Simulation summary

Task: estimate the r²SCAN result for hexagonal ReB2 (elements: metals).
Answer: formation energy of the most stable exchange antisite pair 6.22 eV